Simulation summary

| Crystal | Space group | Case | Method | Remark | Specific surface energy [J/m2] |
|---|---|---|---|---|---|
| YWO₄ | C2/c | (010) surface, 16.4 Å film | LDA | doubtful: it includes the strain energy of another functional's geometry | 1.2 |
| RuRhZnSn | F4̄3m | (110) surface, 6.5 Å film | r2SCAN | - | 1.7 |
| ordered In₀.₅Al₀.₅P₀.₂₅As₀.₇₅ | P3m1 | (112̄0) surface, 8.2 Å film | PET-OMAD-S (machine-learned potential) | - | 0.5 |
| LaPdP | P6₃/mmc | (112̄0) surface, 6.3 Å film | HISS | doubtful: it includes the strain energy of another functional's geometry | 1.4 |
| MgCd2S3 | P-3m1 | (10-10) surface, 9.8 Å film | PBEsol | - | 1.0 |
| Hf2ZrC3 | I4/mmm | (110) surface, 6.9 Å film | r2SCAN+SOC | doubtful: it includes the strain energy of another functional's geometry | 1.8 |
| RhPt₂Ga₂ | P3̄m1 | (101̄1) surface, 8.8 Å film | r2SCAN+SOC | - | 1.5 |
| AuNi₃Sn₃ | Cm | (010) surface, 10.0 Å film | r2SCAN+rVV10 | doubtful: it includes the strain energy of another functional's geometry | 1.5 |
| Mg₄ScSe₅ | I4/mmm | (100) surface, 7.7 Å film | PBEsol | - | 0.8 |
| VSn₂ | I4/mcm | (101) surface, 10.3 Å film | MS1 | doubtful: it includes the strain energy of another functional's geometry | 1.1 |
| MgY₂ | Cmcm | (001) surface, 10.8 Å film | PBEsol | - | 1.0 |
| ZnWN₂ | P6₃/mmc | (112̄0) surface, 4.3 Å film | HSE06 | - | 2.7 |
| Cd₂OS | Cmc2₁ | (110) surface, 3.5 Å film | AM05 | doubtful: it includes the strain energy of another functional's geometry | 0.4 |
| beta-SrHN | - | (010) surface, 7.8 Å film | PET-MAD-S 1.6 (machine-learned potential) | - | 0.8 |
| SrTiIr | P4/nmm | (100) surface, 4.3 Å film | PBEsol | - | 1.1 |
| Mg2CdZnO4 | P3m1 | (11-20) surface, 8.3 Å film | LDA | doubtful: it includes the strain energy of another functional's geometry | 1.3 |
| Mn₂FePtNi₂ | P4mm | (110) surface, 3.8 Å film | r2SCAN | - | 1.9 |
| Zr2NiS4 | Cm | (010) surface, 7.3 Å film | SG4 | doubtful: it includes the strain energy of another functional's geometry | 0.9 |
| Ca2AgGaN | P21/m | (001) surface, 7.4 Å film | PET-MAD-S 1.6 (machine-learned potential) | - | 0.6 |
| ordered Cd₀.₂Hg₀.₈Se₀.₄Te₀.₆ | I4̄m2 | (100) surface, 4.5 Å film | AM05 | - | 0.2 |
| GeSi6C | R3m | (11-20) surface, 3.7 Å film | r2SCAN | - | 1.0 |
| Rb₂CaCl₂I₂ | I4/mmm | (100) surface, 8.0 Å film | optB88-vdW | doubtful: it includes the strain energy of another functional's geometry | 0.3 |
| MnP-type nickel germanide | - | (010) surface, 5.1 Å film | LDA | doubtful: it includes the strain energy of another functional's geometry | 1.7 |
| Ag2HgSiSe3Te | Cm | (010) surface, 16.7 Å film | mBEEF | doubtful: it includes the strain energy of another functional's geometry | 0.2 |